DFT results

crystal & symmetry & functional & remark & result \\
\hline
hafnium zirconate(11-1) slab & P2_1/c & r2SCAN+rVV10 & - & ionization energy 7.19 eV \\
magnesium ditantalate & Pbcn & r²SCAN & - & shear modulus 86 GPa; Young's modulus 222 GPa \\
magnesium orthovanadate(131) slab & Cmce & r²SCAN & - & surface energy 0.96 J/m² \\
GdPaO4 & R-3m & r²SCAN & - & density 9.43 g/cm³; energy above competing phases -176 meV/atom; cohesive energy 7.60 eV/atom \\
Zr3Si & P4_2/n & r²SCAN & - & volume 20.7 Å³ per atom \\
NaHg2AlTe4 & I-42m & r2SCAN+rVV10 & - & volume 34.1 Å³ per atom \\
BeZnSi2As4(010) slab & Pc & the study of adsorption in HSE06+D4 (starting from r2SCAN's structures) & - & adsorption energy of H by HSE06+D4 -0.34 eV \\
α-CuV2O6 & P-1 & r2SCAN+U+rVV10 & - & formation energy -1.98 eV per atom \\
CdZnMn2Te4 & P-42m & HSE06 & - & theoretical least direct gap 2.52 eV; theoretical band gap with spin-orbit coupling 2.34 eV \\
Sc15Ru8OsPt7Si & Cm & PBEsol & - & density 9.89 g/cm³; energy above competing phases 51 meV/atom; states at Fermi level 0.22 per eV per atom \\
LuZr2N & P-3m1 & r²SCAN & - & magnetic moment 0.00 μB per atom \\
LiSr2Nd6Al3O16 & P4/mmm & r²SCAN & 4f moments left out & magnetic moment 0.00 μB per atom \\